First-principles data

## Hf1 Si4 Ti2 V1 in Pmm2
DFT (r2SCAN) results
formation energy: -0.44 eV/atom